Calculated properties

r2SCAN+rVV10 run on polar orthorhombic (Pca21) HfO2 with Al on 6.25% of the cation sites, Gd on 6.25% of the cation sites and compensating vacancies on 3.12% of the O sites, stress-free, one quasi-random Hf28Al2Gd2O62 cell, single domain, axis 1 the long one and 3 along the polarization as counted from fluorite (remark: not checked against measurements; the polar phase is strongly distorted) finished: piezoelectric constant e31 = 0.68 C/m², piezoelectric constant e32 = -0.50 C/m², piezoelectric constant e15 = 0.24 C/m², piezoelectric constant e24 = 1.56 C/m²
LDA run on polar orthorhombic (Pca21) Hf0.5Zr0.5O2 with Tm on 12.5% of the cation sites and compensating vacancies on 3.12% of the O sites, stress-free, one quasi-random Hf14Zr14Tm4O62 cell, single domain, axis 1 the long one and 3 along the polarization as counted from fluorite (remark: not checked against measurements) finished: piezoelectric constant e31 = 0.67 C/m², piezoelectric constant e32 = -1.04 C/m², piezoelectric constant e15 = 0.31 C/m², piezoelectric constant e24 = 0.95 C/m²
HSE06 run on wurtzite GaN with Li on 16.7% of the cation sites and Ta on 16.7% of the cation sites, stress-free, one quasi-random Ga32Li8Ta8N48 cell, single domain (remark: not checked against measurements) finished: piezoelectric constant e31 = -0.34 C/m², piezoelectric constant e15 = -0.18 C/m², piezoelectric constant e31,f of a clamped film = -0.71 C/m²